[PBEsol against the same mixture relaxed again] orthorhombic Co₃ErSi₂ (space group Imma), compare: mixture: energy in PBEsol above the mixture of its competing phases = -51 meV per atom